First-principles data

cubic Mg6NPSb2 in Fm-3m by HSE06 -> E_form -0.61 eV atom⁻¹
cubic ScZrRuCu in F-43m by PBEsol -> E_form -0.40 eV atom⁻¹
rhombohedral Ni2PdPt3Sb6 in R-3 by PBEsol -> E_form -0.38 eV atom⁻¹
rhombohedral Na2AgTlBr6 in R3 by GAM -> E_form -0.97 eV atom⁻¹
GaInB3As5 in Cm by HSE06 -> E_form -0.02 eV atom⁻¹
trigonal Li3CuAg2At6 in P31m by PET-MAD-S 1.6 (machine-learned potential) -> E_form -0.73 eV atom⁻¹
V2Pt3 in I4/mmm by PBEsol -> E_form -0.57 eV atom⁻¹
Ga2AlPTe3 in Cm by PBEsol+D3(BJ) (remark: doubtful: it includes the strain energy of another functional's geometry) -> E_form -0.25 eV atom⁻¹
Nb3Ru in Pm-3n by r2SCAN -> E_form -0.25 eV atom⁻¹
rhombohedral SnReS4 in R3m by optB88-vdW -> E_form -0.41 eV atom⁻¹
Y3Pt2Zn in P4/mmm by HSE06 -> E_form -1.04 eV atom⁻¹
orthorhombic HfPd5 in Cmmm by MACE-MPA-0 (machine-learned potential) -> E_form -0.63 eV atom⁻¹